Calculated properties

| Compound | System | Functional | Remark | Result |
|---|---|---|---|---|
| one Al atom on free-standing monolayer 1H-MoS2 with one S vacancy in the upper face, at 4% biaxial tension | where it lands from above | r2SCAN+rVV10 | this method missed its lab check | z − z_mid, with z_mid the mid-plane of the sheet 1.35 angstrom |
| one Zr atom on free-standing monolayer 1H-WS2 with one S vacancy in the upper face | where it lands from above | r2SCAN+rVV10 | this method missed its lab check | z − z_mid, with z_mid the mid-plane of the sheet 2.07 angstrom |
| In/1H-WSe2 monolayer with one upper-face Se monovacancy (one In atom, no substrate) | at the saddle point for penetration through the sheet | r2SCAN+rVV10 | - | z − z_mid, with z_mid the mid-plane of the sheet -1.48 angstrom; In Bader charge 0.59 e; In magnetic moment (Hirshfeld) 0.04 μB; M_tot 1 μB; nearest-neighbor In–Se distance 2.36 angstrom; nearest-neighbor In–W distance 2.52 angstrom |
| Pd adatom on free-standing single-layer 1T-PtSe2 with a V_Pt monovacancy | landing site for approach from below | r2SCAN+rVV10 | this method missed its lab check | z − z_mid, with z_mid the mid-plane of the sheet -1.47 angstrom |